the decomposition of SiBr₂CH₃* into SiBrCH₃* and Br* over Si/Ti-terminated TiSi₂(131) in the C54 phase (lattice constants ordered a < b < c) was studied in harmonic transition-state theory on optB88-vdW//rev-vdW-DF2 (remark: the same calculation in rev-vdW-DF2 missed its lab check on barriers), where its log10 of the forward rate constant in s⁻¹ at 200 °C equals 12.5, its log10 of the forward rate constant in s⁻¹ at 300 °C equals 12.5, its log10 of the forward rate constant in s⁻¹ at 400 °C equals 12.5 and its log₁₀(k_−1/s⁻¹), reverse step, per site with θ = 1 for each reacting adsorbate, T = 300 °C equals 9.0.
Within harmonic transition-state theory on RPBE//rev-vdW-DF2, the step with initial state cyclo[C(CH)CCCCH(O)]* and final state CHC(C)CH(O)CC* on Ir (100) is found to have a log10 of the forward rate constant in s⁻¹ at 200 °C of 5.2, a log10 of the forward rate constant in s⁻¹ at 300 °C of 6.7, a log10 of the forward rate constant in s⁻¹ at 400 °C of 7.7 and a log10 of the reverse rate constant in s⁻¹ at 300 °C of 3.9.
the reaction Cu(hfac)(vtms)* → Cu(vtms)* + hfac* on Al-terminated θ-CuAl2(001) precovered with 1.6 hfac per nm² (1.83 nm² cell, hfac: hexafluoroacetylacetonate, vtms: vinyltrimethylsilane, SiC5H12) was studied in harmonic transition-state theory on rev-vdW-DF2 (remark: this method missed its lab check on clean surfaces' barriers; the surface itself rearranges; the layer rearranges into a higher form than its reference, and a lower one may exist; may be too fast, as any rise to the separated fragments isn't counted), where its log10 of the forward rate constant in s⁻¹ at 200 °C equals 2.5, its log10 of the forward rate constant in s⁻¹ at 300 °C equals 4.4 and its log10 of the forward rate constant in s⁻¹ at 400 °C equals 5.7.
Within harmonic transition-state theory on rev-vdW-DF2, the reaction N2O* → NO* + N* on Ru(0001) precovered with 1.9 (Cp) per nm² (1.59 nm² cell) (remark: this method missed its lab check on clean surfaces' barriers) is found to have a log10 of the forward rate constant in s⁻¹ at 200 °C of 11.5, a log10 of the forward rate constant in s⁻¹ at 300 °C of 11.8, a log10 of the forward rate constant in s⁻¹ at 400 °C of 12.0, a log₁₀(k_−1/s⁻¹), reverse step, per site with θ = 1 for each reacting adsorbate, T = 300 °C of -6.0 and a log10 of the probability of reaction per impinging gas molecule at 300 °C, provided the layer does not block it of 0.0.
Within harmonic transition-state theory on RPBE//rev-vdW-DF2, the reaction Mo((CH3)3CN)2(N(CH3)2)2* → Mo((CH3)3CN)(N(CH3)2)2* + (CH3)3CN* on Si-terminated tetragonal MoSi2(112) precovered with 4.8 CH3 per nm² (surface cell area 1.65 nm²) (remark: the surface itself rearranges; the layer rearranges into a higher form than its reference, and a lower one may exist; getting through the layer probably has a higher barrier; no saddle, and the path may rise further; may be too fast, as any rise to the separated fragments isn't counted; the reactant is unbound in this method, so this means little) is found to have a log10 of the forward rate constant in s⁻¹ at 200 °C of -81.3, a log10 of the forward rate constant in s⁻¹ at 300 °C of -66.1 and a log10 of the forward rate constant in s⁻¹ at 400 °C of -55.4.
the reaction H2* → 2 H* on Al/Rh-terminated RhAl(110) precovered with 13.8 H per nm² (1.01 nm² cell) was studied in harmonic transition-state theory on rev-vdW-DF2 (remark: this method missed its lab check on clean surfaces' barriers; getting through the layer probably has a higher barrier), where its log10 of the forward rate constant in s⁻¹ at 200 °C equals 8.5, its log10 of the forward rate constant in s⁻¹ at 300 °C equals 8.7, its log10 of the forward rate constant in s⁻¹ at 400 °C equals 8.8, its log₁₀(k_−1/s⁻¹), reverse step, per site with θ = 1 for each reacting adsorbate, T = 300 °C equals 11.7 and its log10 of the probability of reaction per impinging gas molecule at 300 °C, provided the layer does not block it equals -2.7.
the reaction Rh(acac)(CO)2* → Rh(CH3C(O)CHC(CH2)O)(CO)2* + H* on Rh(111) precovered with 11.4 Al per nm² (1.57 nm² cell, acac: acetylacetonate) was studied in harmonic transition-state theory on optB88-vdW//rev-vdW-DF2 (remark: the same calculation in rev-vdW-DF2 missed its lab check on clean surfaces' barriers; the surface itself rearranges; a bond is so stretched that an adsorbate may be little more than its pieces; it may split as it lands; the layer has a lower arrangement that the search missed; the search may have missed a lower arrangement of the layer; may be too fast, as any rise to the separated fragments isn't counted; further bonds break past the saddle), where its log10 of the forward rate constant in s⁻¹ at 200 °C equals 0.8, its log10 of the forward rate constant in s⁻¹ at 300 °C equals 3.0 and its log10 of the forward rate constant in s⁻¹ at 400 °C equals 4.5.
Within harmonic transition-state theory on RPBE//rev-vdW-DF2, the reaction Ni(tmeda)Cl2* → NiCl2* + tmeda* on Al/Ni-terminated NiAl(110) precovered with 7.3 CH3 per nm² (1.64 nm² cell, tmeda: tetramethylethylenediamine) (remark: DFT didn't follow the whole path; may be too fast, as any rise to the separated fragments isn't counted; may be bound too weakly, as this method favours another spin; the reactant is unbound in this method, so this means little) is found to have a log10 of the forward rate constant in s⁻¹ at 200 °C of 3.9, a log10 of the forward rate constant in s⁻¹ at 300 °C of 5.5 and a log10 of the forward rate constant in s⁻¹ at 400 °C of 6.6.
Within harmonic transition-state theory on r2SCAN+rVV10//rev-vdW-DF2, SiH₂I₂(ads) → SiHI₂(ads) + H(ads) on Si-terminated CoSi₂(111) at an EtCp precoverage of 3.4 nm⁻² (surface cell area 1.49 nm²) (remark: the same calculation in rev-vdW-DF2 missed its lab check on clean surfaces' barriers; the layer has a lower arrangement that the search missed; the barrier may be too low, as DFT didn't follow the whole path) is found to have a log10 of the forward rate constant in s⁻¹ at 200 °C of -6.2, a log10 of the forward rate constant in s⁻¹ at 300 °C of -2.9, a log10 of the forward rate constant in s⁻¹ at 400 °C of -0.5 and a log10 of the probability of reaction per impinging gas molecule at 300 °C, provided the layer does not block it of -15.9.
Within harmonic transition-state theory on RPBE//rev-vdW-DF2, SiH₃Cl* → SiH₂Cl* + H* over Si-terminated tetragonal WSi₂(112) in the presence of 4.0 N(CH₃)₂ per nm² (surface cell area 1.24 nm²) (remark: the reactant is unbound in this method, so this means little) is found to have a log10 of the forward rate constant in s⁻¹ at 200 °C of -1.5, a log10 of the forward rate constant in s⁻¹ at 300 °C of 0.7 and a log10 of the forward rate constant in s⁻¹ at 400 °C of 2.3.
Within harmonic transition-state theory on optB88-vdW//rev-vdW-DF2, the reaction Al(N(CH3)2)(C2H5)* → Al(N(CH3)2)* + C2H5* on Al-terminated D023-ZrAl3(110) (remark: the same calculation in rev-vdW-DF2 missed its lab check on barriers) is found to have a log10 of the forward rate constant in s⁻¹ at 200 °C of 4.7, a log10 of the forward rate constant in s⁻¹ at 300 °C of 6.1, a log10 of the forward rate constant in s⁻¹ at 400 °C of 7.1 and a log₁₀(k_−1/s⁻¹), reverse step, per site with θ = 1 for each reacting adsorbate, T = 300 °C of 11.3.
the reaction tmm* → CH2C(CH)CH2* + H* on Al-terminated Ni2Al3(10-11) (tmm: trimethylenemethane) was studied in harmonic transition-state theory on r2SCAN+rVV10//rev-vdW-DF2 (remark: the same calculation in rev-vdW-DF2 missed its lab check on barriers), where its log10 of the forward rate constant in s⁻¹ at 200 °C equals -6.8, its log10 of the forward rate constant in s⁻¹ at 300 °C equals -3.3, its log10 of the forward rate constant in s⁻¹ at 400 °C equals -0.8 and its log₁₀(k_−1/s⁻¹), reverse step, per site with θ = 1 for each reacting adsorbate, T = 300 °C equals -1.6.